{"formula": "hafnium rhodium indium silicide (HfRh4In2Si)", "sg": "P4/mmm, tetragonal", "xc": "PBEsol", "remark": "without LO-TO splitting", "highest zone-center phonon frequency [cm-1]": 247}
{"formula": "TiCoGe", "sg": "P63mc", "xc": "MACE-MPA-0 (machine-learned potential)", "remark": "without LO-TO splitting", "highest zone-center phonon frequency [cm-1]": 278}